Computed values

LAK run on Ga2La [P6/mmm], structure optimized with r2SCAN (remark: the lattice has imaginary phonons at 295 K in one or more functionals) finished: average Fermi velocity = 5.82 ×10⁵ m/s
ωB97M-V/SMD//B3LYP-D4 run on second transition state in the aqueous cleavage of the Si-Si bond of SiH2F-SiH3 (a cluster model of silicon) by water, 3 further explicit waters, in pure water, associative path; at this point: Si-Si breaks (remark: the vibrations don't confirm a saddle) finished: Si(central)–Si(leaving) Wiberg index = 0.14, IAO atomic charge at the Si centre = 1.42 e, partial charge on the leaving silicon from intrinsic atomic orbital analysis = -0.27 e
r2SCAN+rVV10//rev-vdW-DF2 run on reaction Ru(chd)(CO)* → Ru(chd)* + CO* on Ru/Si-terminated CsCl-type RuSi(110), chd: 1,3-cyclohexadiene (remark: this method puts whole depositions too far uphill) finished: ΔEr (each adsorbed species calculated separately) = 0.17 eV
RPBE//rev-vdW-DF2 run on reaction RhCl3* + H* → RhCl2* + HCl* on the Rh(111) surface (remark: only an estimate, as no saddle converged; the top lies below the separated reactants or products) finished: activation energy Ea (reference: reactants adsorbed separately) = 0.98 eV
DFT-r2SCAN run on AlP [F-43m], (111) CTB, rotational twin, periodic images 35 Å apart (remark: not checked against measurements; a shift away from the gap comes only from the repetition) finished: calculated bandgap narrowing = -0.043 eV, VBM shift relative to the perfect crystal = 0.010 eV, conduction-band-edge shift with respect to the defect-free crystal, ΔE_CBM = 0.054 eV
r2SCAN-D4//ωB97X-D3(BJ) run on dissociative ionization of gaseous RhF(OH) into Rh(OH) + F⁺ + 2 e⁻ by electron impact (remark: not checked against measurements) finished: thermodynamic threshold (T = 0 K) = 22.07 eV
r2SCAN-D4/SMD//B3LYP-D4 run on Ge–Ge bond cleavage in the SiGe cluster model Ge(GeH3)(SiH3)(OH)-GeH3 by F⁻ in aqueous solution, direct reaction in 1 M etchant without forming an adduct, 3 extra explicit solvent waters (remark: this method missed its lab check) finished: ΔG of the reactant complex vs. separated reactants (25 °C) = 21.7 kJ mol⁻¹, intermediate free energy referenced to the free reactants (bond broken, entering group bonded to the centre, 25 °C) = 111.3 kJ mol⁻¹, relative free energy of the second transition structure (H transfer) at 25 °C, with the sum of the isolated reactants set to zero = 114.6 kJ mol⁻¹, ΔG(separated reactants → product complex) at 25 °C = 50.1 kJ mol⁻¹
r2SCAN+rVV10 run on GaN (wurtzite), La content 8.33% of cation sites, (0001) film with εxx = εyy = +2% in the film plane, one Ga44La4N48 SQS supercell, all dipoles reversed together via the layered hexagonal structure (remark: this method missed its lab check; real films switch at far lower fields) finished: Ec (intrinsic, max. path slope, forward) = 35.8 MV/cm, intrinsic coercive field from the maximum slope of the switching path, backward = 35.6 MV/cm
DFT-r2SCAN run on amorphous Ga-Zn oxide (Ga:Zn = 1:5), O atom (bonded to 1 Ga and 2 Zn; 3.76 Å from the defect) at interstitial H (charge -1; as H on metal; nearest metals Zn at 1.6 Å, Zn at 1.7 Å, Zn at 3.2 Å, Zn at 3.2 Å and Zn at 3.2 Å) (remark: not checked against measurements; a learned potential made the glass; usually not the lowest form at this charge; without the cell's charged background, about 0.2 eV higher per unit of positive charge; with the core hole its sign may differ) finished: ΔEB(O 1s, initial state) with respect to the pristine-film O average = -0.49 eV, ΔEB(O 1s, initial state) with respect to the same site in the defect-free cell = -0.09 eV
DFT-PBEsol run on Si(100)-(2×1), with one NH2 and one H on each dimer, and every NH2 on the same side of the row, band of the umbrella of CH3 bonded to Si (3 modes per cell) at the reacting site after the step N-H* + SiMe3(NMe2) → N-SiMe3* + HNMe2, 1.2 nm² cell (remark: not checked against measurements; the product may have lower forms) finished: per-cell infrared absorption intensity for light polarized normal to the surface = 1.4 km/mol
PBE0-D3(BJ)//ωB97X-D3(BJ) run on gas-phase dissociation SiMe3(CH2Ph) → SiMe2(CH2Ph) + CH3 (remark: not checked against measurements) finished: bond dissociation energy at 0 K = 3.77 eV
DFT-HSE06 run on wurtzite Al0.75Sc0.25N carrying Be on the cation sublattice at 4.17% site occupancy and O on the anion sublattice at 4.17% site occupancy, fully relaxed, single Al34Sc12Be2N46O2 SQS (remark: this method missed its lab check) finished: calculated bandgap energy (counting any defect levels) = 4.79 eV
HSE06 on r2SCAN+rVV10 geometries run on (10-10)-oriented 180° wall in LiNbO3 (R3c), X wall with the lattice strained +2% along both directions normal to the polar axis (remark: not checked against measurements) finished: calculated bandgap energy (of a single domain, on the supercell's k-mesh) = 4.97 eV, calculated bandgap energy (with the walls, on the supercell's k-mesh) = 4.11 eV, valence band edge relative to the single-domain value = 0.18 eV, ΔE_CBM (vs. single domain) = -0.68 eV
ωB97M-V/SMD//B3LYP-D4 run on the second transition state in the aqueous cleavage of the Si-O bond of SiF3-OSiH3 (a cluster model of SiO2) by H3PO4 with H3O⁺, 3 further explicit waters, etchant at 1 mol/L, its parts already together, associative path; at this point: H transfer finished: Wiberg bond index (WBI) for the Si-O bond to the departing group = 0.49, IAO atomic charge at the Si centre = 2.04 e, partial charge on the leaving oxygen from intrinsic atomic orbital analysis = -0.91 e
r2SCAN+rVV10 run on free-standing fluorite (Fm-3m) CeO2(110) slab with 8 cation layers, 2 O removed per 42 Å² of each surface, with 2 F added in place of each (remark: not checked against measurements) finished: cation interlayer distance d_1,2, counted from the surface and averaged over the two sides of the slab = 1.937 Å, cation interlayer distance d_2,3, counted from the surface and averaged over the two sides of the slab = 1.906 Å, cation interlayer distance d_3,4, counted from the surface and averaged over the two sides of the slab = 1.926 Å, cation interlayer distance d_4,5, counted from the surface and averaged over the two sides of the slab = 1.913 Å
DFT (LDA) run on (001)-oriented anatase TiO2/SiO2 superlattice, 3 and 1 cation planes in turn, stress-free, space group C2, the ideal anatase cell's axes a ≤ b, single domain at 0 K and fixed strain (remark: the same calculation in r2SCAN+rVV10 missed its lab check) finished: average static dielectric constant = 17.9, static dielectric constant perpendicular to the layers = 14.2, static relative permittivity along the a axis = 19.7, static dielectric tensor component εbb = 19.7, static permittivity εc = 14.3
r2SCAN+rVV10 run on regular Si-O bond near the interface of monoclinic HfO2(001) on amorphous SiO2, 0.6 Å into the amorphous SiO2 from interface 1, total charge 0, reaction: Si-O + H2 → Si-H + H-O (remark: one path at one site in one model; the bonds that change differ from those named; may include a change elsewhere in the stack; more than one step, with one saddle converged; not checked against measurements) finished: Ea,fwd = 2.29 eV, ETS − EFS = 1.28 eV
transition-state theory on HSE06-D3(BJ)//r2SCAN+rVV10 run on OH-terminated amorphous HfO2 (6.7 OH nm⁻²), reaction O-H* + MoO2Cl2 → O-MoO2Cl* + HCl at a full inhibitor layer of trimethoxy(propyl)silane (bound by Si(nPr)(OMe)3 + H* → SiC5H13O2* + CH4O; 2.5 per nm²), at a gas pressure of 10 Pa, in a 1.19 nm² simulation cell (remark: not checked against measurements; from a constrained structure, not a true saddle; one patch of a glass that a learned potential made; with estimated vibrations) finished: Arrhenius Ea of the reaction from the adsorbed state at 400 °C = 1.03 eV, log10 of the forward rate constant from the adsorbed state (s⁻¹) at 400 °C = 4.0, log10 of the probability of reaction per gas-surface collision at 400 °C = -9.9
transition-state theory with Eckart tunneling on r2SCAN-D4//ωB97X-D3(BJ) run on gas-phase silylation SiHCl3 + SiHCl3 → SiHCl2SiCl3 + HCl (remark: not checked against measurements) finished: log10 rate constant (cm3 molecule-1 s-1, 100 °C, high-P limit) = -49.6, log10 rate constant (cm3 molecule-1 s-1, 200 °C, high-P limit) = -42.2, log10 rate constant (cm3 molecule-1 s-1, 300 °C, high-P limit) = -37.3, log10 rate constant (cm3 molecule-1 s-1, 400 °C, high-P limit) = -33.9
DLPNO-CCSD(T)/CBS//B3LYP-D4 plus ωB97M-V/SMD solvation run on the aqueous reaction H3PO4 + Ti(OH)3(OSi(OH)3) → Si(OH)3(OP(O)(OH)2) + Ti(OH)4, undissociated molecules at 1 mol/L in pure water, no explicit solvent (remark: checked against only a few measurements) finished: reaction free energy at 25 °C = 14.5 kJ mol⁻¹
r2SCAN-D4//ωB97X-D3(BJ) run on gas-phase dissociative attachment (e + Co(CO)(NO)(OH2) → NO + Co(CO)(OH2)⁻) (remark: not checked against measurements; a ground state's spin is unsure) finished: thermodynamic threshold (T = 0 K) = 1.77 eV
binary-encounter-Bethe (BEB) theory on Hartree-Fock orbitals with an ωB97M-V threshold run on gaseous O3, name: ozone (remark: not checked against measurements; its ionization threshold is unsure; spin-contaminated) finished: E(σ_max) for electron-impact ionization = 112 eV
transition-state theory on r2SCAN+rVV10 run on methylated amorphous SiO2 (a model of SiOCH), with 2.8 Si-CH3 and 1.4 OH per nm², 1,2-ethanedithiol adsorbed, 1.45 nm² cell, gas at 10 Pa (remark: not checked against measurements; one patch of a glass that a learned potential made; the slab may have a lower form) finished: log10(θ) at adsorption-desorption equilibrium for the intact molecule, 250 °C, reactions ignored = -5.4
r2SCAN+rVV10 run on free-standing rock-salt (Fm-3m) MgO(110) slab with 10 cation layers, 2 by 2 cell, each surface having taken up 7 H2O for every 50 Å² (remark: this method missed its lab check) finished: specific surface energy (mean of both faces, relative to the crystal and free H2O at 0 K) = -1.20 J m⁻², binding energy per adsorbed H2O relative to the pristine film (negative for favorable binding) = -1.726 eV
HSE06 at r2SCAN's lattice run on monoclinic ZrO2 [P21/c], vacancy of O next to interstitial H, charge 0, at a 3-fold site of O, C1 symmetry (remark: the H fills the vacancy) finished: interatomic distance d_H–Zr from the defect H, averaged over 3 adjacent Zr atoms = 2.143 Å
r2SCAN+rVV10 run on bare Ru(0001), reaction Hf(NMe2)4 → C8H23HfN4* + H* (by C-H scission; Hf(NMe2)4 = tetrakis(dimethylamido)hafnium) at a full inhibitor layer of methanesulfonic acid (bound by MeSO3H → CH3SO3* + ½ H2; 5.7 per nm²), 1.57 nm² cell (remark: an inhibitor lifts off the surface, over an unknown barrier; includes a rearrangement of the surface; the inhibitors move aside, over an unknown barrier) finished: reacting C-H distance at the transition state = 1.50 Å, reacting H-Ru distance at the transition state = 2.82 Å, reacting C-Ru distance at the transition state = 3.79 Å
r2SCAN+rVV10 run on potassium ad-atom on a single freestanding sheet of 2H-phase MoSe2 (remark: depends on the cell's size; a carrier spreads over the cell; not checked against measurements) finished: binding energy of the free neutral atom to the sheet (positive if bound) = 1.72 eV
DFT-r2SCAN run on an extra In atom in borosilicate glass with four B to 15 Si, charge +2, mean over cells' lowest sites (remark: this method missed its lab check; the glass is a bond-switching model) finished: nearest-neighbour distance from In = 2.32 Å
ωB97M-V//ωB97X-D3(BJ) run on the gas-phase dissociation Si2H3⁺ → SiH2 + SiH⁺, parent molecule: disilenyl radical (remark: not checked against measurements) finished: dissociation energy D_0 = 2.74 eV
rev-vdW-DF2//r2SCAN+rVV10 run on bare TiN(100) surface, reaction Mo(PhEt)2 → C16H19Mo* + H* (by C-H scission, on the surface's metal atoms; Mo(PhEt)2 = bis(ethylbenzene)molybdenum) at a full inhibitor layer of trimethoxy(propyl)silane (bound by Si(nPr)(OMe)3 → SiC5H13O2* + CH3O*; 1.7 per nm²), less one molecule per cell,, 1.78 nm² of surface per supercell (remark: not checked against measurements; an unconfirmed saddle; its electronic state is in doubt) finished: transition-state energy relative to the separated reactants = 0.49 eV, Ea from the adsorbed state = 1.29 eV, ETS(inhibited) − ETS(uninhibited), each at its best site = 0.30 eV
transition-state theory on optB88-vdW//r2SCAN+rVV10 (no better than guessing on published processes) run on bare Ru(0001) surface relative to amorphous HfO2 with 6.7 OH nm⁻², initial uptake of HfCl4 after the inhibitor N,N-dimethylaniline (100 Pa; a full layer wherever it stays), precursor partial pressure 10 Pa (remark: r2SCAN+rVV10 missed its lab check on sticking probabilities; first steps on ideal surfaces, not a film's selectivity; one patch of a glass that a learned potential made; the limits are for a further step that takes 1 s or no time; this approach missed its lab check on selectivity; uptake on HfO2 may be too high; uptake on Ru(0001) is rough) finished: log10 uptake-rate ratio, Ru(0001) over HfO2, at 150 °C (lower bound) = -17.3, log10 uptake-rate ratio, Ru(0001) over HfO2, at 250 °C (lower bound) = -17.3, log10 uptake-rate ratio, Ru(0001) over HfO2, at 350 °C (lower bound) = -17.2, upper bound of log_10(r_Ru(0001)/r_HfO2), r = uptake rate, at 150 °C = -12.7, upper bound of log_10(r_Ru(0001)/r_HfO2), r = uptake rate, at 250 °C = -11.0, upper bound of log_10(r_Ru(0001)/r_HfO2), r = uptake rate, at 350 °C = -9.8
rev-vdW-DF2 run on cyclo[CH2CH2CH2CH2CHCH] adsorbed on Mo(321) (remark: this method missed its lab check on binding energies) finished: Gibbs free energy change on adsorption (harmonic) at 200 °C and 10 Pa = -0.66 eV, Gibbs free energy change on adsorption (harmonic) at 300 °C and 10 Pa = -0.38 eV, Gibbs free energy change on adsorption (harmonic) at 400 °C and 10 Pa = -0.11 eV